DFT results

When PtSSe (space group R-3m) (R-3m order with 38% unlike pairs) is calculated with PET-OMat-S (machine-learned potential) (remark: doubtful: it includes the strain energy of another functional's geometry), the ΔE relative to the R-3m ordered structure (25% unlike pairs) is -1.260 meV atom⁻¹.
When Pb₂STe (space group R-3m, #166) (R3m ordered phase, 50% dissimilar pairs) is calculated with PBEsol, the ΔE relative to the R-3m ordered structure (25% unlike pairs) is -1.200 meV atom⁻¹.